DFT results

ordered Mg₀.₄Cd₀.₆Te₀.₂S₀.₈ (#119) by DD-RSH-CAM with spin-orbit coupling => calculated electronic band gap 2.19 eV